{"formula": "orthorhombic Co2 Mn1 Sn3", "sg": "#65", "xc": "r2SCAN", "average DOS within approximately ±0.2 eV of the Fermi level [states/eV per atom]": 0.608, "near-E_F spin polarization [%]": -6.36, "maximum local spin moment [μB]": 3.449}
{"formula": "cubic Ca3 O1 Zn1", "sg": "#221", "xc": "HSE06", "cell volume per atom [A^3/atom]": 22.7}
{"formula": "cubic F6 Ge1 Sr1", "sg": "#225", "xc": "PBEsol", "remark": "without LO-TO splitting", "highest Γ-point phonon frequency [cm-1]": 637}
{"formula": "monoclinic Bi2 S3 Sb1 Sc6", "sg": "#12", "case": "+0.8% uniaxial strain along [010]", "xc": "HISS", "cell volume per atom [A^3/atom]": 21.6}
{"formula": "tetragonal Cu3 Ta1 Zn2", "sg": "#123", "xc": "HSE06", "formation energy [eV/atom]": -0.02}
{"formula": "hexagonal Fe5 W1", "sg": "#189", "xc": "SevenNet-0 (machine-learned potential)", "bulk elastic modulus [GPa]": 174}
{"formula": "cubic Ga1 Ni1 Pd1 Ti1", "sg": "#216", "case": "on the lattice of TiPdNiAl", "xc": "r2SCAN", "calculated VBM–CBM gap [eV]": 0.00}
{"formula": "orthorhombic Nb2 O5", "sg": "#59", "measured": "Nb2 O5 (phase not stated): band gap 3.48 eV", "xc": "PBEsol", "calculated VBM–CBM gap [eV]": 2.28}
{"formula": "tetragonal ordered FeSi0.5Ge0.5", "sg": "#123", "xc": "PET-OMat-S (machine-learned potential)", "formation energy [eV/atom]": -0.20}
{"formula": "hexagonal Ca1 O3 Pd1", "sg": "#186", "xc": "SevenNet-0 (machine-learned potential)", "lowest zone-center optical phonon frequency (negative if imaginary) [cm-1]": -204.5}
{"formula": "tetragonal C1 Ge3 Pb4", "sg": "#115", "xc": "PET-OMat-S (machine-learned potential)", "VRH shear modulus G [GPa]": 18.82, "E_Hill [GPa]": 49.43, "elastic stiffness constant C11 [GPa]": 68.26, "elastic stiffness constant C12 [GPa]": 29.17, "elastic stiffness constant C13 [GPa]": 35.71, "elastic stiffness constant C33 [GPa]": 59.56}
{"formula": "tetragonal ordered Sc4ZrZn0.5Hg0.5", "sg": "#139", "case": "+1% uniaxial strain along [110]", "xc": "PBEsol", "cell volume per atom [A^3/atom]": 22.1}